Computed values

## monoclinic AlNi4Fe (space group #12)
r2SCAN results
EFG V_zz (Fe): 1.46 ×10²¹ V/m²
iron electric field gradient (EFG) asymmetry parameter: 0.58
EFG V_zz (Al): 0.64 ×10²¹ V/m²
aluminum electric field gradient (EFG) asymmetry parameter: 0.61
Al quadrupolar coupling constant C_Q (absolute value): 2.28 MHz
highest zero-field quadrupole resonance frequency of the Al nuclei: 0.644 MHz

## tetragonal GaPd2SrSb (space group #129)
r2SCAN results
EFG V_zz (Sr): -0.74 ×10²¹ V/m²
strontium electric field gradient (EFG) asymmetry parameter: 0.00
Sr quadrupolar coupling constant C_Q (absolute value): 5.48 MHz
highest zero-field quadrupole resonance frequency of the Sr nuclei: 0.913 MHz
EFG V_zz (Ga): 4.72 ×10²¹ V/m²
gallium electric field gradient (EFG) asymmetry parameter: 0.00